Calculated properties

| compound | case | theory | remark | calculated band gap of the thin slab before the reaction step, including surface states [eV] | E_HOMO (slab, before reaction, vs. vacuum) [eV] | energy of the lowest unoccupied state of the initial slab, referenced to vacuum [eV] | calculated electronic gap of the thin product slab (surface states included, no gas-phase products present) [eV] | slab HOMO energy vs. vacuum after reaction, with any gas-phase product removed [eV] | E_LUMO of the reacted slab (E_vac = 0, any gas product removed) [eV] |
|---|---|---|---|---|---|---|---|---|---|
| α-cristobalite SiO₂ (101) slab, NH₂ coverage 4.9 nm⁻² | etch step (*O)3Si(NH2) + HF(g) → (*O)3SiF + NH3(g) (HF replacing NH2, with a neighbouring group of the surface as the proton's relay), periodic slab with a lateral area of 1.63 nm² | HSE06-D3(BJ)//r²SCAN+rVV10 | the surface is metastable, as it has a lower form | 6.05 | -6.70 | -0.64 | 5.93 | -6.66 | -0.72 |